DFT results

When C10H6Br2O2 (P21/c) is calculated with r²SCAN+rVV10, the C–H nearest-neighbor distance is 1.08 Å, the C–O nearest-neighbor distance is 1.24 Å, the shortest C–C bond length is 1.35 Å and the C–Br nearest-neighbor distance is 1.95 Å.
When Mo<sub>2</sub>PbTl<sub>2</sub>O<sub>8</sub> (R-3m) is calculated with r²SCAN, the m<sub>h</sub>* (ab plane) is 1.9 m_0 and the hole effective mass along the c axis is 3.9 m_0.
When Cs3PbCe3Te8 (R-3m) is calculated with r²SCAN+rVV10, the Drude plasma frequency is 0.08 eV, the RMS Fermi velocity is 0.10 ×10⁵ m/s, the ρ<sub>0</sub> × λ is 909 ×10⁻¹⁶ Ω m², the minimum plasma frequency is 0.03 eV, the largest principal value of ω<sub>p</sub> is 0.10 eV and the product of resistivity and electron mean free path along the most favourable axis is 613 ×10⁻¹⁶ Ω m².
When VInPbCl<sub>6</sub> (P312) is calculated with r²SCAN+U+rVV10, the average Pb Bader charge is 1.35 e, the average In Bader charge is 0.86 e, the average V Bader charge is 1.78 e and the average Cl Bader charge is -0.66 e.
When Al<sub>8</sub>ScLa<sub>3</sub> (P3m1) is calculated with r²SCAN, the shortest Al–Al bond length is 2.75 Å, the Sc–Al nearest-neighbor distance is 3.25 Å and the La–Al nearest-neighbor distance is 3.26 Å.
When Be<sub>3</sub>Co<sub>4</sub>B (P4/mmm) is calculated with r²SCAN, the absorption cross section per particle volume (C<sub>abs</sub>/V) for a small sphere immersed in water, 400 to 700 nm is 16 μm²/μm³ and the absorption cross section per particle volume (C<sub>abs</sub>/V) for a small sphere immersed in water, 700 to 1350 nm is 7.5 μm²/μm³.
We ran r²SCAN+U shifted to the HSE06 gap on Mn3SnO8 (R-3m) and found that its ordinary index n<sub>o</sub> at 589 nm (E ⊥ c) is 2.41 and its index of refraction for c-polarized light (589 nm) is 2.31.
When Rh<sub>3</sub>YSiB (P-6m2) is calculated with r²SCAN, the Y 4d electron count per atom (filled states) is 1.9, the occupied Y 4d band center relative to the Fermi level is -2.85 eV, the Rh 4d electron count per atom (filled states) is 8.3, the occupied Rh 4d band center relative to the Fermi level is -3.23 eV, the Si 3p electron count per atom (filled states) is 2.7 and the occupied Si 3p band center relative to the Fermi level is -4.45 eV.
We ran r²SCAN on CoFeSc<sub>4</sub> (P4/mmm) and found that its absorption cross section per particle volume (C<sub>abs</sub>/V) for a small sphere immersed in water, 400 to 700 nm is 18 μm²/μm³ and its absorption cross section per particle volume (C<sub>abs</sub>/V) for a small sphere immersed in water, 700 to 1350 nm is 5.4 μm²/μm³.
When In<sub>4</sub>BiAgS<sub>8</sub> (R3m) is calculated with r²SCAN, the rigidity modulus is 19.5 GPa, the Young modulus is 53.3 GPa, the Poisson's ratio is 0.37, the density is 5.11 g/cm^3, the incompressibility K is 67.1 GPa and the elastic anisotropy index Aᵁ is 1.2.
We ran r²SCAN+rVV10 on MnBaSbF (P4/nmm) and found that its Mn NQCC (absolute value) is 8.92 MHz, its highest nuclear quadrupole resonance frequency of manganese is 2.67 MHz, its electric field gradient V<sub>zz</sub> at Sb is -3.46 ×10²¹ V/m², its EFG asymmetry (Sb) is 0.00, its Sb NQCC (absolute value) is 45.4 MHz and its highest nuclear quadrupole resonance frequency of antimony is 13.6 MHz.
We ran r²SCAN on Ir<sub>3</sub>Fe<sub>2</sub>Cr (Cmmm) and found that its density of electronic states at ε<sub>F</sub> is 0.56 per eV per atom.
We ran r²SCAN on Ti<sub>10</sub>CSb<sub>6</sub> (P-31m) and found that its average Ti Bader charge is 1.13 e, its average C Bader charge is -2.08 e and its average Sb Bader charge is -1.54 e.
We ran r²SCAN+rVV10 on ZnPb<sub>2</sub>O<sub>2</sub>I<sub>2</sub> (C2/m) and found that its hole effective mass at 10° from the normal to the bc plane is 0.53 m_0, its hole effective mass along the b axis is 1.9 m_0 and its hole effective mass at 10 degrees from the crystallographic c direction is 3.1 m_0.
We ran r²SCAN on K2SrTh2Mo6O24 (P-1) and found that its m<sub>e</sub>* (DOS) is 8.5 m_0, its conduction-band effective DOS at 300 K is 6.2e+20 cm⁻³, its spacing of the two lowest CBs is 0.00 eV, its DOS effective mass m*<sub>DOS</sub> (holes) is 11 m_0, its effective DOS N<sub>v</sub> (T = 300 K) is 9.2e+20 cm⁻³ and its energy spacing of the two uppermost valence bands is 0.08 eV.
When the Mössbauer hyperfine parameters of 119Sn in SnFe<sub>4</sub>V (F-43m) is calculated with r²SCAN, the Sn Mössbauer isomer shift with respect to CaSnO<sub>3</sub> or SnO<sub>2</sub> is 1.27 mm/s and the quadrupole splitting (QS) at the Sn site is 0.00 mm/s.
When NiBSe<sub>3</sub> (C2/m) is calculated with r²SCAN+rVV10, the compression modulus is 49 GPa.
When CsRe3Se4Br2 (P21/c) is calculated with r²SCAN+rVV10, the electron effective mass is 1.20 m_0.
When AgBSe2 (P-1) is calculated with r²SCAN+rVV10, the average Bader volume of Ag is 21.4 Å³, the average Bader volume of B is 7.5 Å³ and the average Bader volume of Se is 32.3 Å³.
We ran r²SCAN+rVV10 on BiZr<sub>2</sub>Sb (P6<sub>3</sub>/mmc) and found that its Zr 4d electron count per atom (filled states) is 3.2, its occupied Zr 4d band center relative to the Fermi level is -2.45 eV, its Bi 6s electron count per atom (filled states) is 1.6, its occupied Bi 6s band center relative to the Fermi level is -11.39 eV, its Bi 6p electron count per atom (filled states) is 3.6 and its occupied Bi 6p band center relative to the Fermi level is -2.96 eV.
When BiY<sub>6</sub>Se<sub>5</sub> (C2/m) is calculated with r²SCAN+rVV10, the CIELAB lightness L* is 53, the CIE 1976 a* coordinate is 23, the b* is -1 and the CIELAB chroma is 23.
We ran r²SCAN on MoV<sub>3</sub>Ta<sub>2</sub> (R-3m) and found that its absorption cross section per particle volume (C<sub>abs</sub>/V) for a small sphere immersed in water, 400 to 700 nm is 8.6 μm²/μm³ and its absorption cross section per particle volume (C<sub>abs</sub>/V) for a small sphere immersed in water, 700 to 1350 nm is 2.6 μm²/μm³.
When NiRu2B2 (P4/mbm) is calculated with r²SCAN, the shortest B–B bond length is 1.85 Å, the Ni–B nearest-neighbor distance is 2.13 Å and the Ru–B nearest-neighbor distance is 2.28 Å.
When GaIn<sub>2</sub>Au<sub>5</sub> (P1) is calculated with r²SCAN (remark: metallic, and in good metals electrons carry most of the heat), the B/G is 6.05, the v<sub>l</sub> is 2.76 km s⁻¹, the transverse sound velocity is 1.02 km s⁻¹, the average sound velocity is 1.15 km s⁻¹, the Debye temp. is 127 K and the minimum lattice thermal conductivity κ<sub>min</sub> is 0.37 W m⁻¹ K⁻¹.
We ran r²SCAN+U shifted to the HSE06 gap on Na3Co3MnO8 (R-3m) and found that its refractive index n (λ → ∞) is 2.16, its optical permittivity ε<sub>opt</sub> is 4.68, its refractive index n (λ = 589 nm) is 2.26, its birefringence in the long-wavelength limit is 0.277, its birefringence Δn at 589 nm is 0.320 and its Abbe number (ν<sub>d</sub>) is 17.
When Na6VI8 (Fm-3m) is calculated with r²SCAN+U+rVV10, the magnetic moment per atom is 0.00 μ_B/atom.
When Zn<sub>2</sub>Er (Imma) is calculated with r²SCAN, the imaginary part of the dielectric constant due to interband transitions at 3 eV is 8.0 and the imaginary part of the dielectric constant due to interband transitions at 5 eV is 8.8.
When Al<sub>4</sub>Cu<sub>4</sub>Sr<sub>3</sub> (I-43m) is calculated with r²SCAN, the imaginary part of the dielectric constant due to interband transitions at 0.5 eV is 42, the imaginary part of the dielectric constant due to interband transitions at 0.75 eV is 48, the imaginary part of the dielectric constant due to interband transitions at 1 eV is 38, the imaginary part of the dielectric constant due to interband transitions at 1.25 eV is 27, the imaginary part of the dielectric constant due to interband transitions at 1.5 eV is 28 and the imaginary part of the dielectric constant due to interband transitions at 2 eV is 19.
We ran r²SCAN on VPd3Pt4 (C2/m) and found that its volume is 14.8 Å³ per atom.
When C16H24Cl4N2Pd (C2) is calculated with r²SCAN+rVV10, the ΔE<sub>hull</sub> is 103 meV atom⁻¹, the E<sub>coh</sub> is 4.46 eV/atom and the density is 1.65 g/cm^3.
When UCuBi<sub>2</sub>S<sub>6</sub> (R3) is calculated with HSE06, the calculated band gap is 1.93 eV.
We ran r²SCAN on AuKH<sub>2</sub> (Pnma) and found that its Au–H nearest-neighbor distance is 1.63 Å and its K–H nearest-neighbor distance is 2.60 Å.